Computed values

Crystal; System; Theory; Remark; Electron affinity at the fixed neutral geometry [eV]; Adiabatic electron affinity [eV]
gaseous VCl3(NHtBu); name: (tert-butylamido)trichlorovanadium; B2GP-PLYP-D3(BJ)//ωB97X-D3(BJ); "not checked against measurements; spin-contaminated"; 2.93; 3.48
gaseous Co(vtms)(CO)(NO); name: carbonyl(nitrosyl)(vinyltrimethylsilane)cobalt; r²SCAN-D4//ωB97X-D3(BJ); "not checked against measurements; the double hybrid and the other functionals disagree"; 1.01; 1.24